First-principles data

Crystal, Space group, Method, Theoretical bandgap energy [eV]
Mg(OH)₂·H₂O, Cm, HSE06, 5.76